Computed values

r2SCAN+rVV10 predicts that Rb4InAsCl12 (P4/mmm) has a field gradient Vzz (Rb) of -0.99 ×10²¹ V/m², a field gradient's asymmetry (Rb) of 0.37, a quadrupole coupling size (Rb) of 3.20 MHz, a highest NQR line (Rb) of 1.64 MHz, a field gradient Vzz (In) of 2.65 ×10²¹ V/m² and a field gradient's asymmetry (In) of 0.00. DFT (r2SCAN) predicts that Y3FeSn3 (C2/m) has a field gradient Vzz (Fe) of 2.70 ×10²¹ V/m² and a field gradient's asymmetry (Fe) of 0.92.